Calculated properties

r2SCAN+rVV10 predicts that C9H11ClFNPd (space group P-1) has a distance between the nearest hydrogen and carbon atoms of 1.08 Å, a distance between the nearest carbon and fluorine atoms of 1.36 Å, a distance between nearest carbon atoms of 1.38 Å, a distance between the nearest nitrogen and carbon atoms of 1.47 Å, a distance between the nearest palladium and carbon atoms of 1.97 Å and a distance between the nearest palladium and chlorine atoms of 2.34 Å.